- BN (boron nitride) in No. 216, vacancy on N's site, charge +3: HSE (remark: a lower structure may have been missed; this charge state may not be the stable one) d(vac–B) for the 4 B atoms closest to the vacancy 1.91 Å